Calculations on arsenic substituting for germanium (AsGe) in GeSiSe₃ (C2/m, no. 12) (growth conditions giving the lowest defect formation energy) with r²SCAN+rVV10 with HSE06 band edges yield a formation energy with the Fermi level at midgap of 1.08 eV. Calculations on N on O's site next to interstitial Ga in beta-Ga2O3 (C2/m) with DFT-HSE06 yield a metastable triple donor level (3+/2+) above E_v of 0.34 eV, a metastable triple donor level (3+/2+) below E_c of 3.84 eV, a metastable donor level (+/0) above E_v of 3.69 eV and a metastable donor level (+/0) below E_c of 0.50 eV. With r²SCAN+rVV10 with HSE06 band edges, we obtain for aluminum on the calcium site (AlCa) in Ba₂CaAl₂As₄ (C2/m, no. 12) (growth conditions giving the lowest defect formation energy) a formation energy with the Fermi level at midgap of 0.84 eV. With r²SCAN+rVV10, we obtain for a random alloy of Sn0.233Y0.767Te (Fm-3m) (remark: The cell didn't keep the structure that is given, since its atoms moved up to 1.5 Å from their sites, so its values are those of a distorted form) an E_form of -1.3 eV per atom. Calculations on a neutral Fe vacancy in NbFeSb (F-43m) (Fe-rich) with DFT-r2SCAN yield a formation energy of 2.5 eV. With DFT-r2SCAN, we obtain for the (0001) ScMgPd₂Ga₂ surface (P-3m1, no. 164) (terminated by a half-occupied layer of Mg over PdGa) a surface formation energy of 1.1 J m-2. Calculations on the (011) surface of CsDyZnSe3 (Cmcm) (ending in Zn over Se, Se, Se and Cs) with r²SCAN+rVV10 yield a Δz of surface Zn (positive away from the slab center) of -0.35 Å. Calculations on phosphorus substituting for arsenic (PAs) in Ba₃Si₂As₄ (C2/c, no. 15) (8f (0.25, 0.2, 0.29), growth conditions giving the lowest defect formation energy) with r²SCAN+rVV10 with HSE06 band edges yield an energy of formation for net charge +1 with the electron chemical potential at the VBM of 0.13 eV and an energy of formation for net charge 0 with the electron chemical potential at the VBM of 0.14 eV. With DFT-HSE06, we obtain for Li₂ReCl₆ (R-3, no. 148) a calculated E_g (1L) of 3.14 eV. With DFT-r2SCAN, we obtain for the (10-11) Y₂AgCuO₄ surface (P-6m2, no. 187) (terminated by a half-occupied layer of Y over O) an average surface energy of 1.15 J m-2, an energy of the lowest unoccupied surface state below the CBM of 0.64 eV and a mean direction-averaged surface stress (tensile positive) of -0.1 N/m. Calculations on lead substituting for thallium (PbTl) in LiTlNd₂Mo₄O₁₆ (C2/c, no. 15) with r²SCAN with HSE06 band edges (remark: further charges may be stable; Its formation energy is below zero at every Fermi level, so either the crystal takes up this defect in bulk, or a competing phase that would limit it isn't listed; 4f levels left out) yield a donor level (+/0) above E_v of 2.59 eV and a donor level (+/0) below E_c of 1.22 eV. Calculations on the (001) surface of TiCrAl6 (P4/mmm) (ending in TiAl over 2 Al) with DFT-r2SCAN yield a work function of 4.0 eV. With r²SCAN+rVV10 with HSE06 band edges, we obtain for sulfur substituting for oxygen (SO) in Au(SeO₃)Cl (P-1, no. 2) (2i site at (0.09, 0.0, 0.68)) a double donor level (2+/+) above E_v of 0.04 eV, a double donor level (2+/+) below E_c of 2.72 eV, a donor level (+/0) above E_v of 0.58 eV and a donor level (+/0) below E_c of 2.18 eV. With DD-RSH-CAM, we obtain for a vacancy on the oxygen sublattice (VO) in Sn(IO₃)₄ (P-1, no. 2) (2i site at (0.27, 0.14, 0.55)) (remark: further charges may be stable) a transition level (2+/0) above E_v of 2.54 eV and a transition level (2+/0) below E_c of 2.93 eV. Calculations on As on In's site in InGa7As8 (F-43m) with DFT-HSE06 (remark: further charges may be stable) yield a double donor level (2+/+) above E_v of 0.59 eV and a double donor level (2+/+) below E_c of 0.46 eV. With r²SCAN with HSE06 band edges, we obtain for a vacancy on the titanium sublattice (VTi) in ordered Zr₀.₅Ti₀.₅O₂ (P2/c, no. 13) (growth conditions giving the lowest defect formation energy) an energy of formation for net charge +4 with the electron chemical potential at the VBM of 1.47 eV, an energy of formation for net charge +3 with the electron chemical potential at the VBM of 2.49 eV, an energy of formation for net charge +1 with the electron chemical potential at the VBM of 4.28 eV, an energy of formation for net charge 0 with the electron chemical potential at the VBM of 5.65 eV, an energy of formation for net charge -1 with the electron chemical potential at the VBM of 8.02 eV and an energy of formation for net charge -2 with the electron chemical potential at the VBM of 10.12 eV. Calculations on a neutral vacancy on the nickel sublattice (VNi) in SrNiP₂O₇ (P2₁/c, no. 14) (under nickel-rich conditions) with r²SCAN+U yield a formation energy of 6.0 eV. With DFT-HSE06, we obtain for the (0001) surface of BaMg2Sb2 (P-3m1) (ending in Mg over Sb, from the bulk band edges) an ionization potential (IP) of 4.2 eV. Calculations on orthorhombic Sc₂W₃O₁₂ with r²SCAN with HSE06 band edges yield an n-type doping limit below the CBM of 0.73 eV. With DFT-r2SCAN, we obtain for the (01-12) Hf₈C₅N₃ surface (R-3m, no. 166) (terminated by Hf₄C₂N₂ over Hf₄C₃N) a work function of 2.8 eV. Calculations on the (100) NaCl surface (terminated by NaCl over NaCl, from the bulk band edges) with DFT-r2SCAN yield an electron affinity χ of 1.0 eV. In the lab, NaCl (Fm-3m) shows an electron affinity of 0.5 eV. Calculations on the (310) Sc₅Bi₄Te surface (I4/m, no. 87) (terminated by Sc₅Bi₄Te over Sc₅Bi₄Te) with r²SCAN+rVV10 yield a scalar surface stress ½ Tr f (positive if tensile) of 1.5 N/m. With r²SCAN+rVV10 with HSE06 band edges, we obtain for a vacancy on the nitrogen sublattice (VN) in La₄N₂Se₃ (C2/c, no. 15) (remark: further charges may be stable) a triple donor level (3+/2+) above E_v of 1.07 eV, a triple donor level (3+/2+) below E_c of 1.32 eV, a double donor level (2+/+) above E_v of 2.09 eV and a double donor level (2+/+) below E_c of 0.30 eV. Calculations on the (101) C₈H₈DyNO₉ surface (P-1, no. 2) (terminated by O over O and H, from the bulk band edges) with DFT-HSE06 (remark: 4f levels left out) yield an electron affinity χ of 2.7 eV. Calculations on the (001) MnGaGe surface (P4/nmm, no. 129) (terminated by Ga over Ge) with DFT-r2SCAN yield a work function of 4.8 eV. With r²SCAN with HSE06 band edges, we obtain for Zn vacancy in ZnSO4 (Pnma) (in the growth that favours it most) (remark: By its imaginary polar vibration the perfect crystal would distort at 0 K, and these numbers are for the undistorted form) a formation energy with the Fermi level at midgap of -0.47 eV. With r²SCAN with HSE06 band edges, we obtain for Sn on In's site in CaInF5 (C2/c) (in the growth that favours it most) a formation energy with the Fermi level at midgap of -0.90 eV. With DFT-r2SCAN, we obtain for the (001) ZnNbO₃F surface (C2/m, no. 12) (terminated by O over O and ZnNbF, from the bulk band edges) an ionization potential (IP) of 7.1 eV. Calculations on a vacancy–gallium defect pair (VO–GaHf) in ordered Hf₀.₅Zr₀.₅O₂ (Pc, no. 7) (chemically ordered alloy) with DFT-HSE06 yield a metastable donor level (+/0) above E_v of 4.13 eV, a metastable donor level (+/0) below E_c of 1.45 eV, a metastable acceptor level (0/-) above E_v of 3.32 eV and a metastable acceptor level (0/-) below E_c of 2.26 eV. With r²SCAN+rVV10 with HSE06 band edges, we obtain for selenium substituting for iodine (SeI) in PtI₃ (C2/c, no. 15) (Wyckoff site 8f, x = 0.14, y = 0.1, z = 0.12) a number of singly occupied orbitals in the 0 charge state of 1 and a number of singly occupied orbitals in the -1 charge state of 0.00. Calculations on K on Ba's site in Ba2Cu2Cd2S5 (C2/m) (in the growth that favours it most) with r²SCAN with HSE06 band edges (remark: further charges may be stable) yield a formation energy with the Fermi level at midgap of -0.05 eV. With DD-RSH-CAM, we obtain for fluorine substituting for sulfur (FS) in rhombohedral MoS₂ (Wyckoff position 3a (0, 0, 0.42)) a full width at half maximum of the emission band at 300 K for electron capture at charge +1 of 0.30 eV.